The (001) surface of PtSi₂Zr in Cmcm (3.9 Å slab) was studied in HSE06, where its near-Fermi-level density of states (DOS, window half-width ≈ 0.2 eV) equals 0.386 states/eV per atom. Within vdW-DF2, CoFe₂Ni in Pmmm (remark: doubtful: it includes the strain energy of another functional's geometry) is found to have a heat of formation of 0.09 eV/atom. A neutral Zn-on-Cu antisite in BaCuZnAl in R3m (32-atom cell, from the pure elements) was studied in r2SCAN, where its defect formation energy equals 0.05 eV. Within PBEsol, S(O) (next to 2 Si) in Bi₂O₉Si₃ in P6₃/m (1-in-18 replacement) is found to have a substitutional energy of 3.94 eV. Within PBEsol, neutral Gaᵢ in Bi₂GaY₆ in P6̄2m (27 atoms/cell) is found to have a near-Fermi-level density of states (DOS, window half-width ≈ 0.4 eV) of 1.048 states/eV per atom. Within HSE06, AgAuK₂O₄ in Pm is found to have a calculated width of the largest electronic gap close to EF of 2.376 eV and a calculated energy separation between the highest filled and lowest empty states of 2.376 eV. The (110) surface of BiAlTe3 in P21/m (11.1 Å film) was studied in HISS+SOC, where its ionisation energy equals 5.85 eV. Within PBEsol, a neutral Al-on-Cu antisite (next to 4 Al, 1 Cu and 3 Ni) in Ni3Cu3Al2 in R3m (32-atom cell, from the pure elements) is found to have a defect formation energy of -0.28 eV. N₃Ta₂V in R32 was studied in r2SCAN, where its near-Fermi-level density of states (DOS, window half-width ≈ 0.4 eV) equals 0.074 states/eV per atom, its Voigt–Reuss–Hill shear modulus equals 250.4 GPa, its Hill-averaged Young's modulus equals 607.9 GPa, its ΔE_mix vs. P6̄m2 TaN and P6̄m2 VN equals 16.14 meV per atom, its VRH Poisson's ratio equals 0.214 and its longitudinal wave speed cL in a polycrystal equals 7.425 km/s. Within r2SCAN, the (010) surface of CuHgIS in Pna2₁ (4.2 Å slab) is found to have a surface energy of 0.20 J m-2. Within HSE06, the (010) surface of MoNbP₃Ta in Cm (6.5 Å slab) (remark: doubtful: it includes the strain energy of another functional's geometry) is found to have a surface energy of 2.65 J m-2. Neutral Sb(Te) (site 1 of 5) in a sheet of ordered BiSbS₀.₅Te₂.₅ (20 atoms/cell) was studied in r2SCAN (remark: doubtful), where its WF equals 5.25 eV. Within rVV10, silicon telluride in P3̄1m is found to have a V/N of 29.2 Å³/atom. Within SCAN+rVV10, AuCu₄Sc₅ in P4/mmm is found to have a near-Fermi-level density of states (DOS, window half-width ≈ 0.2 eV) of 0.645 states/eV per atom. Within HSE06, Pb(Sn) (next to 4 S and 2 Se) in S₃SeSnZr in C2/m (1-in-4 replacement) is found to have a calculated energy separation between the highest filled and lowest empty states of 0.000 eV. Within HSE06, Pt(Pd) (4-fold site) in As₄Ca₂MgPd₃ in P4̄m2 (1-in-12 replacement) is found to have a substitutional energy of 0.09 eV. Within PET-OMat-S (machine-learned potential), the (112̄0) surface of ordered AlP₀.₂₅As₀.₇₅ in P3m1 (4.0 Å slab) is found to have a surface energy of 0.58 J m-2. Within r²SCAN+SOC, Pt₃Ti₂Zr₃ in P6₃/mcm is found to have a near-Fermi-level density of states (DOS, window half-width ≈ 0.4 eV) of 0.861 states/eV per atom. N₄NbTa₂Zr in P4mm was studied in PBEsol, where its lowest zone-center optical phonon frequency (negative if imaginary) equals 61.36 cm-1. Within vdW-DF, ordered PbSi₀.₅Ge₀.₅O₃ in Fm3̄m is found to have a Debye characteristic temperature from elastic data of 477.3 K. Within HSE06, a (100) film of Pd₂Zn₂Zr (~11 Å thick, indexed on the ordered crystal's axes, outermost Pd replaced by Au) is found to have a calculated Eg of 0.00 eV. Within TASK, AsAuCs₂ in Cmcm is found to have an orientationally averaged effective hole mass (harmonic average) of 1.244 m_0. Si(Ge) in CGeHf₃N in P3̄m1 (1-in-6 replacement) was studied in PBEsol, where its substitutional energy equals 0.08 eV. Within r2SCAN, Pt substituting for Co in Zr2Co3Al in P63/mmc (16.7% Pt) is found to have an a of 5.120 Å, a c-axis lattice parameter of 7.737 Å, an average of the 12 shortest interatomic distances from the doping site of 2.742 Å and a lattice volume change on a per-atom basis of 3.607 %.